Calculated properties

hexagonal Ge2Ir3La (P6/mmm)
functional: optB88-vdW
electronic DOS in a window of about ±0.2 eV centered on the Fermi energy: 0.358 states/eV per atom

monoclinic CoIrRu2Sc2 (C2/m)
functional: r²SCAN
remark: doubtful: the reference from which the result counts may be unsound
mixing enthalpy with respect to R-3m Sc2Ru3Ir and R-3m Sc2Co3Ir: -45.85 meV/atom

MgPt2Al (I4/mmm), on the lattice of MgPt2In
functional: r²SCAN
average nearest-neighbor distance ⟨d_NN⟩: 2.815 Å
average distance from the Al site to its 12 nearest neighbors: 2.863 Å

tetragonal NaRbSi2Tl2 (P4mm)
functional: r²SCAN
average volume per atom: 30.0 Å³/atom